{"compound": "Ni2GaO4", "space_group": "Fd-3m, #227", "method": "r²SCAN", "pressure coefficient of the highest zone-center phonon frequency [cm⁻¹ per GPa]": 5.08, "Grüneisen parameter γ of the highest Γ-point mode": 1.58, "pressure slope dν/dP of the highest-wavenumber Raman band [cm⁻¹ per GPa]": 5.08, "lowest Grüneisen coefficient of Brillouin-zone-centre vibrations with frequencies exceeding 50 cm⁻¹": -0.72, "bulk modulus under hydrostatic pressure [GPa]": 214, "maximum phonon frequency ω_max at the Gamma point (no NAC) [cm^-1]": 689}
{"compound": "Li3SrMnN3", "space_group": "R-3, #148", "method": "r²SCAN", "pressure coefficient of the highest zone-center phonon frequency [cm⁻¹ per GPa]": 6.34, "Grüneisen parameter γ of the highest Γ-point mode": 0.69, "pressure slope dν/dP of the highest-wavenumber Raman band [cm⁻¹ per GPa]": 6.34, "lowest Grüneisen coefficient of Brillouin-zone-centre vibrations with frequencies exceeding 50 cm⁻¹": 0.58, "bulk modulus under hydrostatic pressure [GPa]": 86, "maximum phonon frequency ω_max at the Gamma point (no NAC) [cm^-1]": 797}